Computed values

When the H-Ta pair (Hᵢ–Ta_{Hf}) in hafnia (#29) (charge -1, spin 1/2, about C1 symmetry, nucleus: Ta with 1 H at 1.82 Å and 7 O at 2.02 to 2.73 Å, part of the defect and with the most spin) is calculated with PBEsol on HSE06 geometries (remark: transition-metal guests' couplings missed their lab check; much of the isotropic part may be the PAW potential's error; the PAW potential made test molecules' isotropic parts too large; the electron may be partly the host's own; the orbital term is left out, and may be large; the isotropic part lacks core polarization), the isotropic hyperfine coupling constant of ¹⁸¹Ta is -165 MHz. We ran PBEsol on HSE06 geometries on the Ta-Sc pair (Ta_{Hf}–Sc_{Hf}) in HZO (#7) (polar orthorhombic phase, Hf and Zr in alternate (001) planes, charge -1, spin 1/2, about C1 symmetry, nucleus: Ta with 7 O at 2.04 to 2.28 Å, part of the defect and with the most spin) (remark: transition-metal guests' couplings missed their lab check; much of the isotropic part may be the PAW potential's error; the PAW potential made test molecules' isotropic parts too large; the orbital term is left out, and may be large; the isotropic part lacks core polarization) and found that its isotropic hyperfine coupling constant of ¹⁸¹Ta is -244 MHz.